Computed values

interstitial H near the a-Al₂O₃/a-InGaZn₄O₇ interface, 1.7 Å into the amorphous InGaZn4O7 from interface 2, bonded to 1 O at charge +1, bonded to 2 Zn at charge -1
functional: TASK
remark: one site in one model; a metastable level in HSE06; the glass itself may hold the carrier; the same calculation in HSE06 missed its lab check
transition level above valence band of amorphous InGaZn4O7 (0/-1): 0.49 eV